Calculated properties

At the ωB97X-D3(BJ) level, the gas-phase silylation reaction SiH3N(CH3)2 + SiH4 → CH3N(CH3)SiH2SiH3 + H2 shows a S(products) − S(reactants) at 298 K and 1 bar of -13.5 J/(mol K) and a change in zero-point energy on reaction of -11.1 kJ/mol.